{"compound": "HfIr7", "space_group": "Fm-3m", "method": "DFT-HSE06", "electronic DOS in a window of about ±0.2 eV centered on the Fermi energy [states/eV per atom]": 0.426}
{"compound": "YZnAl", "space_group": "P63/mmc", "system": "-1.2% biaxial strain in the (0001) plane", "method": "DFT-r2SCAN", "remark": "doubtful: the average over energy may be far from the value at the Fermi level itself, and can even change the other way", "electronic DOS in a window of about ±0.2 eV centered on the Fermi energy [states/eV per atom]": 0.495}
{"compound": "C11b molybdenum digermanide", "method": "DFT-PBEsol", "electronic DOS in a window of about ±0.2 eV centered on the Fermi energy [states/eV per atom]": 0.233, "Fermi-surface average of v_F [10⁵ m/s]": 3.995}
{"compound": "copper monosulfide", "space_group": "P63/mmc", "method": "DFT-PBEsol", "electronic DOS in a window of about ±0.2 eV centered on the Fermi energy [states/eV per atom]": 0.691, "Fermi-surface average of v_F [10⁵ m/s]": 4.769, "relative energy vs. the C2/m polymorph [meV per atom]": 46.13}
{"compound": "SSeTe2Ti2", "space_group": "R3m", "system": "keeping the Mo2SSeTe2 lattice", "method": "DFT (LDA)", "electronic DOS in a window of about ±0.2 eV centered on the Fermi energy [states/eV per atom]": 0.794}
{"compound": "MnPd3", "space_group": "P63/mmc", "method": "vdW-DF2", "electronic DOS in a window of about ±0.2 eV centered on the Fermi energy [states/eV per atom]": 0.909, "highest spin moment of any atom [μB]": 4.111, "measured": "MnPd3 (tetragonal, I4/mmm): ordered moment 4.1 μB (for Mn, 77 K)"}
{"compound": "GaNiPt2", "space_group": "P4/mmm", "method": "r2SCAN+SOC", "electronic DOS in a window of about ±0.2 eV centered on the Fermi energy [states/eV per atom]": 0.513, "highest spin moment of any atom [μB]": 0.648, "largest orbital moment magnitude on any atom [μB]": 0.022}
{"compound": "Al3S4", "space_group": "C2/m", "method": "DFT-PBEsol", "electronic DOS in a window of about ±0.2 eV centered on the Fermi energy [states/eV per atom]": 0.197}
{"compound": "UPt2In", "space_group": "Fm-3m", "method": "DFT-HSE06", "remark": "not the ground state", "electronic DOS in a window of about ±0.2 eV centered on the Fermi energy [states/eV per atom]": 0.754, "spin polarization ratio near the Fermi energy [%]": 42.32, "highest spin moment of any atom [μB]": 2.153}
{"compound": "Co4Rh3Ti", "space_group": "Pmm2", "system": "keeping the Rh3Co4Ni lattice", "method": "DFT-PBEsol", "electronic DOS in a window of about ±0.2 eV centered on the Fermi energy [states/eV per atom]": 1.056, "spin polarization ratio near the Fermi energy [%]": 0.90, "highest spin moment of any atom [μB]": 1.641}
{"compound": "Ga2InLaPd", "space_group": "Imm2", "system": "biaxially strained by +3% in the (100) plane", "method": "DFT-r2SCAN", "electronic DOS in a window of about ±0.2 eV centered on the Fermi energy [states/eV per atom]": 0.497, "E_strained − E_unstrained [meV per atom]": 16.53, "mean in-plane stress (negative in compression) [GPa]": 3.843}
{"compound": "CrMoO6", "space_group": "P4/mmm", "system": "under 7.5 GPa", "method": "WC", "electronic DOS in a window of about ±0.2 eV centered on the Fermi energy [states/eV per atom]": 0.459}